First-principles data

Within r²SCAN, the (210) surface of HT-TiPtGe in Pnma is found to have a work function of 4.59 eV.
CdAg2GeTe2Se2 in C2 was studied in the study of doping limits (r²SCAN, against HSE06's band edges), where its Fermi-level limit for hole doping, measured upward from the top of the valence band equals 0.31 eV and its E_C − E_F at the n-type doping limit equals 0.13 eV.
Ga2Ru2NaC in P4/mmm was studied in r²SCAN, where its shear elastic modulus equals 72 GPa and its Young's modulus (Y) equals 184 GPa.
Within r²SCAN, a dilute Ge solute in Hf3TiN4 in R-3m is found to have an enthalpy of dissolution per Ge atom of 2.95 eV, a Ge dissolution enthalpy under solute-saturated conditions of 3.41 eV and a lattice volume change per dissolved germanium atom of 15.5 Å³.
Within r²SCAN+rVV10, RbCOF3 in P21/c is found to have a magnetic moment per atom of 0.00 μB/atom.
Within r²SCAN, the (30-34) surface of Zr5Sb3Se in P63/mcm is found to have a work function of 3.73 eV.
A (111)-oriented surface of Nb4Ba3O12 in P4/mmm was studied in r²SCAN, where its surface energy γ equals 1.17 J/m2.
A (11-20)-oriented surface of MnNa6Te4 in P63mc was studied in r²SCAN+rVV10, where its surface energy γ equals 0.36 J/m2.
Within r²SCAN, Hf7BiBaO16 in P1 is found to have a magnetic moment per atom of 0.04 μB/atom.
A (112)-oriented surface of CoNb4Si in P4/mcc (no spin) was studied in r²SCAN, where its work function equals 4.14 eV.
CaFe2O4-type Y2SrO4 was studied in r²SCAN+U ΔSCF, scaled to measurement, where its estimated E_abs (Ce³⁺, lowest 4f→5d) equals 2.57 eV.
OsW2B2 in Pnnm was studied in r²SCAN, where its magnetic moment per atom equals 0.00 μB/atom.